Co3Cu2Ni (C2/m, #12) / SevenNet-0 (machine-learned potential) / volume 11.3 Å³/atom
Ag (111), film 18.7 angstroms in thickness / DFT (r2SCAN) (remark: doubtful: it includes the strain energy of another functional's geometry) / surface energy 0.89 J/m2; vs observed: Ag (Fm-3m): mean surface energy 1.14 J/m² (crystal-vapor)